Calculated properties

We ran rev-vdW-DF2//r2SCAN+rVV10 on the etch step (*O)3Si(OH) + HF(g) + HF(g) → (*O)3SiF + HF(g) + H2O(g) (HF replacing OH, with a second HF as the proton's relay) on α-quartz SiO2(10-10) with 7.6 vicinal silanols per nm² (1.31 nm² cell) (remark: r2SCAN+rVV10 missed its lab check on barriers) and found that its activation barrier (from the adsorbed state) is 1.02 eV, its transition-state energy (relative to the separated reactants) is -0.09 eV, its reverse barrier (from the adsorbed products) is 0.82 eV and its overall barrier (largest rise from any state to a later one, desorption included) is 1.18 eV.